First-principles data

Y4MgAg5 in P4/mmm | r²SCAN | shortest Mg–Ag bond length 2.96 Å | shortest Y–Ag bond length 3.13 Å
Na2 O8 P1 Tm1 W1 in Ibca, No. 73 | r²SCAN | volume per atom 14 Å³ per atom
As2 Se1 Y3 in P-3m1, No. 164 | r²SCAN | bare plasma frequency ωpl 3.88 eV | Fermi-surface rms average of vF 7.69 ×10⁵ m/s | ρ0λ product 25.8 ×10⁻¹⁶ Ω m² | ωp,min 3.16 eV | largest intraband plasma frequency 4.20 eV | resistivity scaling figure of merit ρλ for the best axis 22.2 ×10⁻¹⁶ Ω m²
Co2 Mg1 P2 in I4/mmm, No. 139 | r²SCAN | formation enthalpy -0.6 eV atom⁻¹
antiperovskite Er3InN | r²SCAN | principal EFG component Vzz at the In site 0.00 ×10²¹ V/m² | principal EFG component Vzz at the N site 0.00 ×10²¹ V/m²
Ge3 Sb1 Se6 in P2_1/m, No. 11 | r2SCAN+rVV10 | principal EFG component Vzz at the Sb site -13.8 ×10²¹ V/m² | (Vxx − Vyy)/Vzz at the Sb site 0.40 | modulus of the antimony nuclear quadrupole coupling e²Qq/h 181 MHz | highest Sb NQR frequency 52.8 MHz
β-lanthanum pentaborate | r²SCAN | number of electrons in occupied 5d states per La atom 1.0 | lanthanum 5d band centre (filled states only, valence band top at zero) -2.69 eV | number of electrons in occupied 4f states per La atom 0.2 | lanthanum 4f band centre (filled states only, valence band top at zero) -1.76 eV | number of electrons in occupied 2p states per B atom 1.1 | boron 2p band centre (filled states only, valence band top at zero) -5.15 eV
Ho1 N2 Tb1 in R-3m, No. 166 | HSE06 (remark: 4f levels left out) | computed Eg 0.8 eV